First-principles data

With r²SCAN, we obtain for Sc6ZrN7 (#12) a mass density of 4.75 g/cm3, a decomposition energy (negative if stable) of -1 meV atom⁻¹, an energy of cohesion of 6.71 eV atom⁻¹ and an electronic DOS g(EF) of 0.12 per eV per atom.